{"compound": "ZrTi2Ta6", "space_group": "C2/m", "method": "SOGGA11", "mean density of states in a window of roughly ±0.2 eV centred on EF [states/eV per atom]": 1.702}
{"compound": "scandium gallium aluminum phosphide Sc3Ga2Al3P8", "space_group": "No. 35", "method": "DFT-r2SCAN", "directional harmonic mean hole mass ⟨1/mh*⟩⁻¹ [m_0]": 1.413}
{"compound": "cobalt chromium fluoride CoCrF6", "space_group": "No. 148", "method": "DFT-PBEsol", "total magnetic moment per atom [μ_B/atom]": 0.1}
{"compound": "Co2Nb2SiGe", "space_group": "No. 115", "system": "[001] axis strained uniaxially by -2.4%", "method": "DFT-HSE06", "V/N [Å³ per atom]": 14}
{"compound": "potassium vanadium selenide KVSe2", "space_group": "No. 194", "method": "DFT-r2SCAN", "formation energy from the elements [eV per atom]": -1.0}
{"compound": "Ge3Si3C4", "space_group": "Imm2", "system": "+1.5% shear strain between [010] and [100]", "method": "DFT-PBEsol", "mean density of states in a window of roughly ±0.2 eV centred on EF [states/eV per atom]": 0.137, "strain energy [meV atom⁻¹]": 0.605, "τ_shear [GPa]": 1.018}
{"compound": "CoNi4Ag3 intermetallic", "space_group": "No. 65", "method": "DFT-r2SCAN", "total magnetic moment per atom [μ_B/atom]": 0.5}
{"compound": "Xe", "space_group": "Fm-3m", "method": "r²SCAN+D3(BJ)", "V/N [Å³ per atom]": 61}